First-principles data

| Crystal | Case | Functional | Shortest Ge–Ge bond [angstrom] | max. Ge-Ge bond distance [angstrom] | Substrate–adsorbate bond distance d(Ge–C) [angstrom] |
|---|---|---|---|---|---|
| clean Ge(100)-p(2×2) with buckled dimers | surface Ge atom (bonded to 3 Ge, and to C of the adsorbate; 0.5 Å below the adsorbate-free surface's top heavy atom) beside intact adsorbed hexafluorobutadiene, coverage 0.78 per nm² | r2SCAN+rVV10 | 2.44 | 2.51 | 2.03 |